Computed values

RPBE-D3//r2SCAN+rVV10 run on Ti(NMe2)4 adsorbed on AlN(0001), with NH2 on three in four of the top Al atoms and NH3 on the rest, intact molecule, surface coverage 1.00 nm^-2 (remark: not checked against measurements; the slab has an unscreened polarization field) finished: binding energy to the surface (negative if bound) = -0.73 eV
RPBE//rev-vdW-DF2 run on splitting of surface-bound HCl into adsorbed chlorine and hydrogen atoms on Al/Ir-terminated IrAl(110) (remark: not checked against measurements) finished: surface reaction energy ΔE, each adsorbate in its own cell = -1.08 eV
DFT-r2SCAN run on Ru2Si (Pnma), interstitial Ru (remark: not checked against measurements; its lowest form is Ru on Si's site plus Si interstitial) finished: migration volume ΔVm along [001] = 2.0 Å3, harmonic TST attempt frequency (Vineyard) for hops along c = 4.6 THz, magnitude of the imaginary frequency at the saddle point along c = 1.4 THz
LAK ΔSCF on r2SCAN geometries run on amorphous InGaZnO4 of low density (5.53 g/cm³), In atom (with a share of the trapped electrons; neighbours O at 2.10, 2.20, 2.20 and 2.41 Å; nearest metal Zn at 2.58 Å; 4.55 Å from the defect) at interstitial H (charge -1; as a hydroxyl; nearest metals Zn at 2.4 Å, Zn at 2.5 Å, Zn at 2.7 Å, In at 3.2 Å and Ga at 3.3 Å) (remark: not checked against measurements; a learned potential made the glass; it may ionize in a larger cell; metals trap two of the electrons, and in HSE06 such forms are almost never as stable as charge +1; includes a lasting rearrangement of the glass; without the cell's charged background, about 0.2 eV higher per unit of positive charge) finished: In 3d XPS binding energy shift vs. the mean over In atoms in the defect-free film = -0.69 eV
r2SCAN+rVV10//rev-vdW-DF2 run on MoO2I2* + Si* → MoO2I* + SiI* on Mo(110) (remark: this method puts whole depositions too far uphill; a bond is so stretched that an adsorbate may be little more than its pieces) finished: surface reaction energy ΔE, each adsorbate in its own cell = 1.07 eV
ωB97M-V//ωB97X-D3(BJ) run on loss of F⁺ from gas-phase GeH2FCl⁺ leaving neutral GeH2Cl (remark: not checked against measurements) finished: energy change on dissociation at 0 K = 11.31 eV
r2SCAN+rVV10 run on HF on the α-cristobalite SiO2(101) facet with 4.9 NH2 moieties per nm², intact molecule, surface coverage 0.61 nm^-2 (remark: not checked against measurements; the surface is metastable, as it has a lower form) finished: binding energy to the surface (negative if bound) = -0.74 eV
DFT-PBEsol run on amorphous Ti54C36N10, melt-quenched (remark: some light atoms bonded to each other; a learned potential made the glass) finished: density of states at the Fermi level = 0.49 states/(eV atom)
DFT-PBEsol run on L12 scandium trialuminide, substitutional Co impurity at the Sc site (remark: not checked against measurements) finished: maximum ∂E_form/∂ε over orientations, uniaxial tension along [100] with lateral relaxation = 46 meV/%
DD-RSH-CAM run on 4H-silicon carbide, interstitial Au (remark: a lower state may be missing; this method missed its lab check) finished: minimum stable charge q_min = -1 e
ωB97M-V//ωB97X-D3(BJ) run on dissociative attachment process e + C2F5Cl → Cl⁻ + C2F5 in the gas phase, parent molecule: chloropentafluoroethane (remark: not checked against measurements) finished: thermochemical threshold Eth(0 K) = 0.08 eV
r2SCAN+rVV10 run on zero-bias junction of FE HfO2(001) (Pca2_1) with W-terminated WN(0001) on both sides, MFM stack with abrupt interfaces, single-domain FE of 8 cation layers, NiAs-type WN strained to the FE lattice, P counted from nonpolar cubic fluorite (remark: not checked against measurements; the electrode is strained by up to 6.7%) finished: out-of-plane electric field in the film (negative when opposite to the polarization) = 2.3 MV/cm
r2SCAN on r2SCAN+rVV10 geometries run on organosilicate glass (SiCOH) with one methyl group to each Si (modelled as Si22C22O33H66), reaction Si-CH3 + H2O → Si-OH + CH4 of one molecule with one Si-CH3 bond, at one 1.84 Å bond picked for a low transition state, with the attacked Si bonded to 3 O and 1 C, and the leaving C to 3 H and 1 Si at angles of 111°, 111° and 112° to the bond (remark: barely checked against measurements; the glass is a bond-switching model; probably about 0.2 eV too low, to judge by coupled cluster on molecules) finished: E(TS) − E(free molecule) − E(empty glass) = 1.64 eV, transition-state energy above the molecule's lowest state beside the bond = 1.92 eV
HSE06 on r2SCAN geometries run on amorphous In-Zn oxide (In:Zn = 5:1), O atom (bonded to 5 In at 2.18 to 2.41 Å), defect-free, quenched sample 1 (remark: such values missed their lab check; a learned potential made the glass) finished: ¹⁷O QCC (C_Q) = 2.32 MHz
RPBE on rescaled r2SCAN geometries run on OsAl (Pm-3m), H trapped at a vacancy of Al, H next to 1 Os and 3 Al, one Os atom moved from its own site to a site of Al (remark: not checked against measurements; the lone vacancy reconstructs, with one Os atom moved from its own site to a site of Al) finished: vacancy trapping energy of interstitial hydrogen neglecting zero-point energy (positive when trapping is favorable) = 0.85 eV, zero-point-corrected vacancy binding energy E_bind of interstitial H (ZPE from r2SCAN, positive when binding is favorable) = 0.89 eV
DFT-r2SCAN run on amorphous ternary oxide containing indium and zinc in a mole ratio of 1 to 5, O atom (neighbours Zn at 2.03 Å (which has 4 O), In at 2.15 Å (5 O), In at 2.21 Å (5 O), In at 2.28 Å (6 O); 2.7 Å from the defect) at an O vacancy (charge 0; the missing O was bonded to 1 In and 3 Zn; nearest metals Zn at 1.7 Å, Zn at 1.8 Å, Zn at 2.1 Å, In at 2.2 Å and Zn at 2.9 Å) (remark: not checked against measurements; a learned potential made the glass; it may ionize in a larger cell; with the core hole its sign may differ) finished: initial-state oxygen 1s core-electron binding energy minus its mean value in the film without defects = 0.57 eV, initial-state chemical shift of the O 1s XPS binding energy from the same atom's defect-free value = 0.47 eV